Calculated properties

Task: estimate the MACE-MPA-0 (machine-learned potential) result for K2Mg2SbBi (#51).
Answer: energy per atom referenced to the P4mm atomic arrangement 2.593 meV per atom

Q: What does PET-MAD-S 1.6 (machine-learned potential) give for ZrV2WN2 (P21/m)?
A: The energy per atom referenced to the P4mm atomic arrangement is -98.09 meV per atom.

Task: estimate the HSE06 result for ordered Cs0.5K0.5NaTe (#51) (remark: doubtful: it includes the strain energy of another functional's geometry).
Answer: energy per atom referenced to the P4mm atomic arrangement -1.759 meV per atom

Q: What does LAK give for ordered Ta0.5Nb0.5W0.5Mo0.5 (#129) (remark: doubtful: it includes the strain energy of another functional's geometry)?
A: The energy per atom referenced to the P4mm atomic arrangement is 1.810 meV per atom.

Q: What does PBEsol give for ordered ReAl0.5Ga0.5Si (#119)?
A: The energy per atom referenced to the P4mm atomic arrangement is 4.648 meV per atom.

Task: estimate the r2SCAN result for MgTaPtAu (#123) (remark: doubtful).
Answer: energy per atom referenced to the P4mm atomic arrangement 19.69 meV per atom

Q: What does PBEsol give for Ca2AlGaN2 (Ima2)?
A: The energy per atom referenced to the P4mm atomic arrangement is 5.572 meV per atom.